{"formula": "monoclinic ordered GaSe0.75S0.25", "sg": "Cm", "xc": "HSE06+D3(BJ)", "VRH shear modulus G [GPa]": 24.40, "Hill-averaged Young's modulus [GPa]": 60.30, "mixing enthalpy with respect to R3m GaSe and R3m GaS [meV/atom]": 5.337, "Hill-averaged Poisson ratio": 0.236}
{"formula": "Fr2KI3", "sg": "P-3m1", "xc": "SG4", "VRH shear modulus G [GPa]": 4.27, "Hill-averaged Young's modulus [GPa]": 11.06, "C11 [GPa]": 13.90, "C12 [GPa]": 5.13, "C13 [GPa]": 7.57, "C33 [GPa]": 12.73}
{"formula": "monoclinic ordered Cs1.5K0.5AgSb", "sg": "Pm", "xc": "HSE06 hybrid DFT", "VRH shear modulus G [GPa]": 6.06, "Hill-averaged Young's modulus [GPa]": 16.01, "Hill-averaged Poisson ratio": 0.320, "longitudinal sound velocity vl (polycrystalline) [km s⁻¹]": 2.254, "transverse wave speed cT in a polycrystalline solid [km s⁻¹]": 1.159, "Debye temperature (elastic) [K]": 111.8}
{"formula": "Zn2Ge2Sb3As", "sg": "C2", "xc": "MACE-MPA-0 (machine-learned potential)", "VRH shear modulus G [GPa]": 17.67, "Hill-averaged Young's modulus [GPa]": 47.35, "highest phonon frequency at q = 0 for the cell used in the calculation [cm-1]": 221.3, "mixing enthalpy with respect to I-42d ZnGeAs2 and I-42d ZnGeSb2 [meV/atom]": 8.184, "Hill-averaged Poisson ratio": 0.340, "longitudinal sound velocity vl (polycrystalline) [km s⁻¹]": 3.691}
{"formula": "hexagonal Zn3Se2Te", "sg": "P63mc", "xc": "PET-OMat-S (machine-learned potential)", "VRH shear modulus G [GPa]": 23.43, "Hill-averaged Young's modulus [GPa]": 60.83, "C11 [GPa]": 84.16, "C12 [GPa]": 38.96, "C13 [GPa]": 26.70, "C33 [GPa]": 98.92}
{"formula": "tetragonal Ti4MoCo3", "sg": "P4/mmm", "xc": "PET-OMat-S (machine-learned potential)", "VRH shear modulus G [GPa]": 52.46, "Hill-averaged Young's modulus [GPa]": 141.9, "C11 [GPa]": 235.4, "C12 [GPa]": 154.1, "C13 [GPa]": 107.4, "C33 [GPa]": 244.1}
{"formula": "trigonal Na2ReI6", "sg": "P-31m", "xc": "rVV10", "remark": "not the ground state", "VRH shear modulus G [GPa]": 4.76, "Hill-averaged Young's modulus [GPa]": 12.67, "C11 [GPa]": 24.16, "C12 [GPa]": 9.96, "C13 [GPa]": 5.40, "C33 [GPa]": 22.62}
{"formula": "rhombohedral SrLa2ZrO6", "sg": "R3", "xc": "SevenNet-0 (machine-learned potential)", "VRH shear modulus G [GPa]": 41.11, "Hill-averaged Young's modulus [GPa]": 108.0, "C11 [GPa]": 188.3, "C12 [GPa]": 101.4, "C13 [GPa]": 60.81, "C33 [GPa]": 106.0}
{"formula": "monoclinic ordered KRhSe1.5S0.5", "sg": "Cm", "xc": "r2SCAN meta-GGA", "VRH shear modulus G [GPa]": 34.09, "Hill-averaged Young's modulus [GPa]": 86.40, "mixing enthalpy with respect to P-3m1 KRhSe2 and P-3m1 KRhS2 [meV/atom]": 7.721, "Hill-averaged Poisson ratio": 0.267, "longitudinal sound velocity vl (polycrystalline) [km s⁻¹]": 4.572, "transverse wave speed cT in a polycrystalline solid [km s⁻¹]": 2.577}
{"formula": "triclinic ordered YAgSTe0.5Se0.5", "sg": "P1", "xc": "MACE-MPA-0+D3(BJ) (machine-learned potential)", "VRH shear modulus G [GPa]": 26.60, "Hill-averaged Young's modulus [GPa]": 69.50, "highest phonon frequency at q = 0 for the cell used in the calculation [cm-1]": 266.2, "mixing enthalpy with respect to P21 YAgSSe and P21 YAgSTe [meV/atom]": 5.985, "Hill-averaged Poisson ratio": 0.307, "longitudinal sound velocity vl (polycrystalline) [km s⁻¹]": 4.029}
{"formula": "Ba4CaMg3Ge4", "sg": "Pm", "xc": "PET-OMAD-S (machine-learned potential)", "VRH shear modulus G [GPa]": 19.80, "Hill-averaged Young's modulus [GPa]": 49.51, "highest phonon frequency at q = 0 for the cell used in the calculation [cm-1]": 223.8, "mixing enthalpy with respect to Pnma BaCaGe and Pnma BaMgGe [meV/atom]": 5.822, "Hill-averaged Poisson ratio": 0.250, "longitudinal sound velocity vl (polycrystalline) [km s⁻¹]": 3.592}
{"formula": "rhombohedral CaYPS", "sg": "R3m", "xc": "PET-MAD-S 1.6 (machine-learned potential)", "VRH shear modulus G [GPa]": 43.57, "Hill-averaged Young's modulus [GPa]": 106.2, "Hill-averaged Poisson ratio": 0.218, "longitudinal sound velocity vl (polycrystalline) [km s⁻¹]": 5.969, "transverse wave speed cT in a polycrystalline solid [km s⁻¹]": 3.584, "Debye temperature (elastic) [K]": 412.1}
{"formula": "HfZr3GaSi", "sg": "C2", "xc": "PET-MAD-S 1.6 (machine-learned potential)", "VRH shear modulus G [GPa]": 66.21, "Hill-averaged Young's modulus [GPa]": 162.7, "highest phonon frequency at q = 0 for the cell used in the calculation [cm-1]": 295.6, "mixing enthalpy with respect to I422 Zr4GaSi and I422 Hf4GaSi [meV/atom]": 1.129, "Hill-averaged Poisson ratio": 0.229, "longitudinal sound velocity vl (polycrystalline) [km s⁻¹]": 4.954}
{"formula": "monoclinic Sr2AlGeAs", "sg": "P21/m", "xc": "PET-OMAD-S (machine-learned potential)", "VRH shear modulus G [GPa]": 14.98, "Hill-averaged Young's modulus [GPa]": 38.73, "Hill-averaged Poisson ratio": 0.293, "longitudinal sound velocity vl (polycrystalline) [km s⁻¹]": 3.552, "transverse wave speed cT in a polycrystalline solid [km s⁻¹]": 1.924, "Debye temperature (elastic) [K]": 208.8}
{"formula": "tetragonal Co4PtNi4", "sg": "I4/mmm", "xc": "PET-OMat-S (machine-learned potential)", "VRH shear modulus G [GPa]": 98.66, "Hill-averaged Young's modulus [GPa]": 252.6, "C11 [GPa]": 345.5, "C12 [GPa]": 79.54, "C13 [GPa]": 151.7, "C33 [GPa]": 268.0}
{"formula": "tetragonal ordered Cd0.2Hg0.4Zn0.4Te", "sg": "I-4m2", "xc": "Stillinger-Weber (force field)", "VRH shear modulus G [GPa]": 17.38, "Hill-averaged Young's modulus [GPa]": 46.36, "C11 [GPa]": 76.10, "C12 [GPa]": 29.15, "C13 [GPa]": 36.11, "C33 [GPa]": 63.24}
{"formula": "tetragonal NaLiMnBr4", "sg": "I-4", "xc": "GGA-PBEsol", "VRH shear modulus G [GPa]": 1.96, "Hill-averaged Young's modulus [GPa]": 5.36, "C11 [GPa]": 10.69, "C12 [GPa]": 5.77, "C13 [GPa]": 6.32, "C33 [GPa]": 6.49}
{"formula": "tetragonal AgSn4", "sg": "P4/nbm", "xc": "PET-MAD-S 1.6 (machine-learned potential)", "VRH shear modulus G [GPa]": 10.27, "Hill-averaged Young's modulus [GPa]": 28.82, "C11 [GPa]": 73.22, "C12 [GPa]": 48.14, "C13 [GPa]": 44.23, "C33 [GPa]": 48.50}
{"formula": "K2AuCoO4", "sg": "Amm2", "xc": "GGA-PBEsol", "VRH shear modulus G [GPa]": 16.29, "Hill-averaged Young's modulus [GPa]": 42.42, "maximum spin magnetic moment on a single atom [Bohr magnetons]": 1.464, "Hill-averaged Poisson ratio": 0.302, "longitudinal sound velocity vl (polycrystalline) [km s⁻¹]": 3.575, "transverse wave speed cT in a polycrystalline solid [km s⁻¹]": 1.904}
{"formula": "trigonal CaIr2O6", "sg": "P-31m", "xc": "MACE-MPA-0 (machine-learned potential)", "VRH shear modulus G [GPa]": 31.22, "Hill-averaged Young's modulus [GPa]": 83.91, "C11 [GPa]": 167.1, "C12 [GPa]": 97.86, "C13 [GPa]": 59.77, "C33 [GPa]": 94.29}
{"formula": "NbMo", "sg": "Pm-3m", "xc": "PET-OMAD-S (machine-learned potential)", "VRH shear modulus G [GPa]": 56.79, "Hill-averaged Young's modulus [GPa]": 155.7, "C11 [GPa]": 320.2, "C12 [GPa]": 141.9, "C44 [GPa]": 41.66, "Hill-averaged Poisson ratio": 0.371}
{"formula": "tetragonal SnPbTi2O6", "sg": "I4mm", "xc": "MACE-MPA-0 (machine-learned potential)", "VRH shear modulus G [GPa]": 38.29, "Hill-averaged Young's modulus [GPa]": 96.85, "highest phonon frequency at q = 0 for the cell used in the calculation [cm-1]": 816.5, "mixing enthalpy with respect to P4mm PbTiO3 and P4mm SnTiO3 [meV/atom]": -8.466, "Hill-averaged Poisson ratio": 0.265, "longitudinal sound velocity vl (polycrystalline) [km s⁻¹]": 4.495}
{"formula": "Sr2AuP", "sg": "R3m", "xc": "HSE06 hybrid DFT", "VRH shear modulus G [GPa]": 15.59, "Hill-averaged Young's modulus [GPa]": 39.85, "C11 [GPa]": 57.78, "C12 [GPa]": 21.86, "C13 [GPa]": 16.54, "C33 [GPa]": 46.91}
{"formula": "orthorhombic YAuSi", "sg": "Pnma", "xc": "SevenNet-0 (machine-learned potential)", "VRH shear modulus G [GPa]": 21.83, "Hill-averaged Young's modulus [GPa]": 60.93, "Hill-averaged Poisson ratio": 0.395, "longitudinal sound velocity vl (polycrystalline) [km s⁻¹]": 3.825, "transverse wave speed cT in a polycrystalline solid [km s⁻¹]": 1.592, "Debye temperature (elastic) [K]": 197.0}